Calculated properties

formula; space group; case; theory; result
AuCuSb2; -; (10-10) thin film, about 11 Å thick, with In for the outermost Sb; PBE; "nearest-neighbor distance averaged over all atoms 2.696 angstrom; vertical distance between the top and bottom atoms 9.561 angstrom; nearest-neighbour distance from a substitution site to the rest of the slab 2.745 angstrom"
Ag3Zn; Pm-3m; (111) facet, 6.9 Å film; PBEsol; "nearest-neighbor distance averaged over all atoms 2.815 angstrom; vertical distance between the film's topmost and bottommost nuclei 4.682 angstrom; minimum atomic pair distance r_min 2.802 angstrom"
Ga3Al3As3Bi2Sb; Cm; (010) facet, 12.8 Å film; PBE; "nearest-neighbor distance averaged over all atoms 2.551 angstrom; vertical distance between the film's topmost and bottommost nuclei 11.81 angstrom; minimum atomic pair distance r_min 2.481 angstrom"
Ga4AlAs5; R3m; (11-20) surface, 4.1 Å film; PBE; "nearest-neighbor distance averaged over all atoms 2.426 angstrom; vertical distance between the film's topmost and bottommost nuclei 2.540 angstrom; minimum atomic pair distance r_min 2.418 angstrom"
Cd5S3Se2; R3m; (11-20) surface, 8.5 Å film; PBE; "nearest-neighbor distance averaged over all atoms 2.538 angstrom; vertical distance between the film's topmost and bottommost nuclei 7.077 angstrom; minimum atomic pair distance r_min 2.492 angstrom"
ordered Si1.5Ge0.5C; I-4m2; (100) facet, 4.9 Å film; PBEsol; "nearest-neighbor distance averaged over all atoms 1.950 angstrom; vertical distance between the film's topmost and bottommost nuclei 4.641 angstrom; minimum atomic pair distance r_min 1.822 angstrom"
Ti2CSn MAX phase; -; (11-20) facet, 6.3 Å film; PBE; "nearest-neighbor distance averaged over all atoms 2.255 angstrom; vertical distance between the film's topmost and bottommost nuclei 4.917 angstrom; minimum atomic pair distance r_min 2.005 angstrom"
Ag2CuSn; Pmn2_1; (100) facet, 6.9 Å film; PBEsol; "nearest-neighbor distance averaged over all atoms 2.787 angstrom; vertical distance between the film's topmost and bottommost nuclei 4.944 angstrom; minimum atomic pair distance r_min 2.731 angstrom"
Hf2ZrS4Se2; C2/m; sheet, 1 layer; r²SCAN+D3(BJ); "nearest-neighbor distance averaged over all atoms 2.567 angstrom; vertical distance between the top and bottom atoms 3.168 angstrom; a 3.687 angstrom; unit-cell edge length b 19.13 angstrom"
Ge3H; -; nanosheet, with Br for the outermost H; PBE; "nearest-neighbor distance averaged over all atoms 2.412 angstrom; vertical distance between the top and bottom atoms 12.14 angstrom; nearest-neighbour distance from a substitution site to the rest of the slab 2.339 angstrom"
ordered MoSi0.5Ge0.5; P2_1; (100) facet, 14.8 Å film; PBE; "nearest-neighbor distance averaged over all atoms 2.503 angstrom; vertical distance between the film's topmost and bottommost nuclei 13.58 angstrom; minimum atomic pair distance r_min 2.437 angstrom"
PtCu4; Immm; (001) facet, 13.2 Å film; PBE; "nearest-neighbor distance averaged over all atoms 2.544 angstrom; vertical distance between the film's topmost and bottommost nuclei 11.74 angstrom; minimum atomic pair distance r_min 2.528 angstrom"